DFT results

compound & symmetry & theory & formation energy [eV atom⁻¹] \\
\hline
BaAgCuBr5 & C2/c & r²SCAN+U+rVV10 & -1.18 \\